Simulation summary

ZrCuAl (space group #74) / r2SCAN meta-GGA / spin polarisation near the Fermi level: -3.38 % / maximum local spin moment: 0.712 Bohr magnetons
CaTlInBrCl3 (space group Cm) / r2SCAN meta-GGA / max. Γ phonon freq. (computed cell): 244.5 1/cm / formation energy referenced to the Cm phases of CaTlInBr4 and CaTlInCl4: 5.619 meV per atom
MgHg2O3 (space group P3m1) / HSE06 hybrid DFT / calculated energy band gap: 0.00 eV
AlGa3P2AsSb (space group #25) / DFT (PBEsol) (remark: doubtful) / hole effective mass mh* harmonically averaged over directions: 0.298 m_e
BaAuInGe2 (space group #119), lattice fixed to that of BaAuAgGe2 / DFT-LDA / electronic DOS in a window of about ±0.2 eV centered on the Fermi energy: 0.238 states/eV per atom
CaCu4P2 (space group #166), +0.5% (0001) biaxial strain / r2SCAN meta-GGA / cell parameter a: 4.013 Å / lattice constant c: 22.30 Å / ρ: 5.705 g/cm3 / avg. NN distance rNN: 2.429 Å / d_min(P–first shell): 2.336 Å / distance from P to its farthest first-shell neighbor: 2.338 Å
MgGa2 (space group #191) / HSE06 hybrid DFT (remark: doubtful: it includes the strain energy of another functional's geometry) / E_form: -0.10 eV/atom; vs measured: MgGa2 (phase not stated): formation enthalpy -27.72 kJ/mol (derived from measured fusion and liquid mixing enthalpies, fusion and mixing calorimetry)
ScTeBr (space group #12) / BEEF-vdW / E_form: -1.45 eV/atom
Au3Ag4 (space group #71) / SOGGA / electronic DOS in a window of about ±0.2 eV centered on the Fermi energy: 0.238 states/eV per atom
InGaAlVAs4 (space group #6), uniaxially strained by +2.4% along [100], zero transverse strain / r2SCAN+D3(BJ) / net magnetic moment μ: 0.25 μB/atom
ZnCd4SSeTe3 (space group #8) / HSE06 hybrid DFT / effective mass of electrons: 0.11 m_e
In5As3SO2 (space group Pmm2) / SevenNet-l3i5 (machine-learned potential) / isotropic shear modulus μ (Hill approximation): 14.63 GPa / Young's modulus (Voigt–Reuss–Hill average): 38.54 GPa / max. Γ phonon freq. (computed cell): 420.7 1/cm / Hill-averaged Poisson ratio: 0.317 / longitudinal acoustic velocity (polycrystalline average): 3.385 km s⁻¹ / transverse acoustic velocity vT in polycrystalline form: 1.752 km s⁻¹